Crystal, Space group, Case, Functional, n-type zT_max at 600 K with κ_lat extrapolated from 300 K
Ag3TaTe4, P-43m, temperature: 300, "derived from AMSET without the carriers' screening of phonons (r2SCAN's bands fitted to HSE06's, with spin-orbit coupling), and from the phonons' Boltzmann equation (r2SCAN+rVV10)", 0.85
rhombohedral Ga₄HgP₄Se, R3m, -, "derived from AMSET without the carriers' screening of phonons (r2SCAN's bands fitted to HSE06's, with spin-orbit coupling), and from the phonons' Boltzmann equation (r2SCAN)", 0.46
stannite Cu₂HgSiTe₄, I4̄2m, temperature: 300, "derived from AMSET without the carriers' screening of phonons (r2SCAN's bands fitted to HSE06's, with spin-orbit coupling), and from the phonons' Boltzmann equation (r2SCAN+rVV10)", 0.82
tetragonal Cu₃Ga₃Ge₄Hg₂Te₁₆, P4̄, -, "derived from AMSET without the carriers' screening of phonons (r2SCAN's bands fitted to HSE06's, with spin-orbit coupling), and from the phonons' Boltzmann equation (r2SCAN)", 0.81
rhombohedral ScSiTe₃, R3̄, temperature: 300, "derived from AMSET without the carriers' screening of phonons (r2SCAN's bands fitted to HSE06's, with spin-orbit coupling), and from the phonons' Boltzmann equation (r2SCAN+rVV10)", 0.43
monoclinic As₄Cd₂MgZn, P2₁, temperature: 300, "derived from AMSET without the carriers' screening of phonons (r2SCAN's bands fitted to HSE06's, with spin-orbit coupling), and from the phonons' Boltzmann equation (r2SCAN)", 1.28
tetragonal GeHgLi₂Te₄, I4̄2m, "temperature: 600, bands: hse06, carriers: electrons, doping: 19", "derived from AMSET without the carriers' screening of phonons (r2SCAN's bands fitted to HSE06's, with spin-orbit coupling), and from the phonons' Boltzmann equation (r2SCAN)", 0.7
tetragonal In₂RbSe₄Tl, I422, "temperature: 600, bands: hse06, carriers: electrons, doping: 19", "derived from AMSET without the carriers' screening of phonons (r2SCAN's bands fitted to HSE06's, with spin-orbit coupling), and from the phonons' Boltzmann equation (r2SCAN+rVV10)", 0.82
Si2Te3, Cm, temperature: 300, "derived from AMSET without the carriers' screening of phonons (r2SCAN's bands fitted to HSE06's, with spin-orbit coupling), and from the phonons' Boltzmann equation (r2SCAN+rVV10)", 0.98
rhombohedral Ge₂Te₃, R3̄, temperature: 300, "derived from AMSET without the carriers' screening of phonons (r2SCAN's bands fitted to HSE06's, with spin-orbit coupling), and from the phonons' Boltzmann equation (r2SCAN+rVV10)", 4.37
monoclinic AuCuO₂, P2₁/c, temperature: 300, "derived from AMSET without the carriers' screening of phonons (r2SCAN's bands fitted to HSE06's, with spin-orbit coupling), and from the phonons' Boltzmann equation (r2SCAN+U)", 0.24
HgS, C2/c, temperature: 300, "derived from AMSET without the carriers' screening of phonons (r2SCAN's bands fitted to HSE06's, with spin-orbit coupling), and from the phonons' Boltzmann equation (r2SCAN+rVV10)", 0.5